m-HfO₂ (110) slab in vacuum (P21/c, 8 cation layers), HF coverage of 1 per 38 Å² on each side | PBEsol on r2SCAN+rVV10 geometries (remark: not checked against measurements; sensitive to the arrangement of H) | magnitude of the vacuum-level offset between the two faces 0.00 eV